Calculated properties

formula; space group; case; functional; remark; result; measured
Cd2In2S5; R3m; -; r2SCAN+rVV10; -; calculated energy band gap 0.75 eV; -
nickeline (AsNi); #194; (10-12) surface, non-spin-polarized; r²SCAN; -; surface energy γ 0.98 J m-2; -
Mg8V5O16; C2/m; -; r2SCAN+U; the magnetic order is undecided; "largest atom-resolved magnetic moment 1.52 Bohr magnetons; volume magnetization μ0M 0.12 T"; -
Ir2NiTi; #123; (110) surface, non-spin-polarized; r²SCAN; -; surface energy γ 2.90 J m-2; -
Au4La3; #148; (3-1-21) surface; r²SCAN; -; work function Φ 3.35 eV; -
Mg4TeSe2S; Pmn21; (110) surface; r²SCAN; -; surface energy γ 0.47 J m-2; -
Bi3Li3O10Si2; #7; -; r²SCAN; -; ε_elec from r2SCAN 4.00; -
AsBi3Se3; #11; -; r2SCAN+rVV10; -; B0 30 GPa; -
HfRbSe3Tl; #11; -; G0W0@r2SCAN (with r2SCAN's spin-orbit coupling added); -; "calculated minimum direct band gap (G0W0+SOC) 2.06 eV; calculated Eg,dir − Eg (G0W0+SOC) 0.00 eV"; -
PaSc3; #187; -; r²SCAN; -; calculated energy band gap 0.00 eV; -
Hf5N8Sc3; #166; -; GGA-PBEsol; -; "G-modulus 187 GPa; tensile modulus 451 GPa"; -
Sc2Zr4N3; P42/mnm; -; r²SCAN; -; heat of formation -1.35 eV per atom; -
Cd16Hg7RhS8Se16; #1; -; r2SCAN+rVV10; -; cell volume per atom 27.2 Å³/atom; -
AgAlSnSe4; I-4; -; HSE06; -; calculated energy band gap 1.98 eV; AgAlSnSe4 (tetragonal): band gap 1.85 eV
Cu2HgS2Se2Sn; #5; -; HSE06; -; net magnetization 0.00 Bohr magnetons per atom; -
gahnite (Al2O4Zn); -; (110) surface; r2SCAN+rVV10; -; "semi-local DFT ionization potential (IP) 6.83 eV; semilocal EA 2.06 eV"; -
211 MAX phase AlCZr2; -; -; r2SCANh; -; calculated energy band gap 0.00 eV; -
Ge2Ni2Tb; #139; -; r²SCAN; 4f moments left out; net magnetization 0.00 Bohr magnetons per atom; -
Ba8ScZr7O24; Pm-3m; -; r2SCAN0; -; cell volume per atom 14.6 Å³/atom; -
Sr3Cu2Sc2O5S2; I4/mmm; -; r2SCAN+rVV10; -; net magnetization 0.00 Bohr magnetons per atom; -
InS3Sc; #141; -; r²SCAN; -; "calculated density 3.63 g/cm^3; E_hull (compound itself excluded from the hull) 29 meV/atom; cohesion energy 4.51 eV per atom"; -
Y12Cu5In; Immm; (100) surface; r²SCAN; -; work function Φ 2.95 eV; -
AgAlGeSe4; #82; -; r2SCAN+rVV10; -; "G-modulus 19 GPa; tensile modulus 49 GPa"; -
AgGaS4Zn2; #121; -; HSE06; -; cell volume per atom 20.8 Å³/atom; -
AgLa; #221; (111) surface; LDA; -; surface energy γ 1.05 J m-2; -
AgTa2F12; P-1; u: 7.8, double counting: following, kelvin: 600; r2SCAN+DMFT at 600 K with U = 7.8 eV and no U on the anions; -; magnetic-ion character at the poorer band edge in DMFT, set to 0 if gapless or if a wide band determines the gap 37 %; -
Na2O3Zn2; #96; (102) surface; r²SCAN; -; surface energy γ 0.90 J m-2; -
Ca2I2Se; #166; -; HSE06+D3; -; "calculated direct gap Eg^dir 4.47 eV; calculated fundamental gap including spin–orbit effects 3.34 eV; calculated density 4.25 g/cm^3; E_hull (compound itself excluded from the hull) 15 meV/atom"; -
cubic O3SrZr; #221; -; r2SCAN+rVV10; -; "calculated density 5.32 g/cm^3; E_hull (compound itself excluded from the hull) 54 meV/atom; cohesion energy 6.89 eV per atom"; density 5.48 g/cm³ (cubic, theoretical (X-ray) density)
O10Rb5V3; #92; -; r2SCAN+U; -; net magnetization 0.00 Bohr magnetons per atom; -
ordered Cd0.875Zn0.125Te; #216; Sb_Te; the study of a defect (r2SCAN+rVV10, against HSE06's band edges); -; formation energy of the defect with the Fermi level at mid-gap, under growth conditions that favour it 0.54 eV; -
Te3ThTl2; #12; -; HSE06; -; "calculated direct gap Eg^dir 2.28 eV; calculated fundamental gap including spin–orbit effects 1.70 eV"; -